Computed values

## Ca2Mg2GeSi (P4mm)
r2SCAN results
energy above hull: 24 meV/atom
cohesive energy: 3.25 eV/atom
density: 2.71 g/cm³

## tetragonal Pt3CuBe2 (P4/mmm)
r2SCAN results
wavelength (dip in reflectance): 580 nm
reflectance (dip in reflectance): 54 %

## monoclinic PbTc(PO4)2 (C2/m)
r²SCAN shifted to the HSE06 gap results
onset of direct absorption at 1 per μm: 3.56 eV
calculated onset above band gap: 0.28 eV
onset of direct absorption at 10 per μm: 3.90 eV
direct absorption at 589 nm: 0.00 per μm
efficiency of an ideal solar cell 0.5 μm thick by direct absorption: 1.1 %

## YRhSn (P-62m)
r2SCAN results
interband ε2 (3 eV): 15
interband ε2 (5 eV): 9.2

## orthorhombic AgPdSbO4 (Imma)
r2SCAN results
electrons per atom (filled shells, Sb 5p): 1.1
band centre from the valence band top (filled shells, Sb 5p): -6.48 eV
electrons per atom (filled shells, O 2p): 5.0
band centre from the valence band top (filled shells, O 2p): -4.64 eV

## TaNb3In (C2/m)
r2SCAN results
resistivity times mean free path along worst axis: 16.2 ×10⁻¹⁶ Ω m²

## tetragonal NH4BC4N4 (I41/a)
r²SCAN+rVV10 results
electron mass (in the ab plane): 13 m_e
electron mass (along c): 27 m_e

## orthorhombic Mg2Ir2In (Immm)
r2SCAN results
resistivity times mean free path along worst axis: 39.1 ×10⁻¹⁶ Ω m²

## Ni3Pd3Pt (R-3)
r2SCAN results
electrons per atom (filled shells, Ni 3d): 8.7
band centre from the Fermi level (filled shells, Ni 3d): -2.16 eV
electrons per atom (filled shells, Pd 4d): 9.3
band centre from the Fermi level (filled shells, Pd 4d): -2.98 eV
electrons per atom (filled shells, Pt 5d): 9.0
band centre from the Fermi level (filled shells, Pt 5d): -3.45 eV

## MgNiGe (Pnma)
r2SCAN results
nearest neighbours (Ni–Ge): 2.37 Å
nearest neighbours (Mg–Ni): 2.72 Å

## B2 caesium iodide
r²SCAN+rVV10 results
mean Bader charge (Cs): 0.81 e
mean Bader charge (I): -0.81 e

## orthorhombic RbPaF6 (Cmme)
r²SCAN + spin-orbit coupling results
r2SCAN gap with the coupling: 4.41 eV

## trigonal BiHfSe (P3m1)
r²SCAN+rVV10 results
states at the Fermi level: 0.43 per eV per atom

## tetragonal RaLa2PdO5 (P4/mbm)
r2SCAN results
mean electron mass: 7.50 electron masses

## tetragonal NaBaAgGeS4 (I-4)
r2SCAN results
shear modulus: 17.8 GPa
Young's modulus: 47.0 GPa
Poisson ratio: 0.32
density: 3.99 g/cm³
hydrostatic bulk modulus: 41.8 GPa
universal anisotropy index: 0.23

## monoclinic Zr4AsSe5 (C2/m)
r2SCAN results
elastic constant (C44): 50.7 GPa
elastic constant (C55): 28.4 GPa
elastic constant (C66): 37.5 GPa
elastic constant (C15): 3.6 GPa
elastic constant (C25): -10.6 GPa
elastic constant (C35): -10.3 GPa